DFT results

formula & space group & method & linear birefringence & refractive index & expt. \\
\hline
alpha-dipotassium ditelluride & - & r2SCAN, of the electrons alone, at long wavelengths & 0.824 & 2.089 & - \\
glaserite-type thallous molybdate & - & r2SCAN, of the electrons alone, at long wavelengths & 0.005 & 2.100 & - \\
Ag2MgI4 & I-42m & r2SCAN, of the electrons alone, at long wavelengths & 0.006 & 2.020 & - \\
SbTeI (antimony telluride iodide) & P3m1 & r2SCAN, of the electrons alone, at long wavelengths & 0.970 & 3.589 & - \\
CsAlP$_2$O$_7$ & P2$_1$/c & r2SCAN, of the electrons alone, at long wavelengths & 0.021 & 1.618 & - \\
ordered Ta$_{0.5}$Nb$_{0.5}$OI$_2$ & Cm & r2SCAN, of the electrons alone & 0.608 & 2.621 & - \\
WOCl$_3$ (tungsten(V) oxytrichloride) & Imm2 & r2SCAN, of the electrons alone, at long wavelengths & 0.361 & 2.206 & - \\
Tl$_2$Cu$_2$ThTe$_4$ & C2/m & r2SCAN, of the electrons alone, at long wavelengths & 0.091 & 3.324 & - \\
Na$_3$AlAs$_2$ & Ibam & r2SCAN, of the electrons alone, at long wavelengths & 0.244 & 2.537 & - \\
AgPbOBr & P4/nmm & r2SCAN, of the electrons alone, at long wavelengths & 0.007 & 2.386 & - \\
PbCO$_3$ (lead(II) carbonate) & R-3c & HSE06, of the electrons alone, at long wavelengths & 0.197 & 1.859 & PbCO3 (cerussite, Pnma): size of the birefringence = 0.274 (single crystal, at 589 nm), refractive index = 2.08 (at 589 nm, single listed value) \\
double perovskite Cs2AgInBr6 & Fm-3m & r2SCAN, of the electrons alone, at long wavelengths & 0.000 & 2.035 & - \\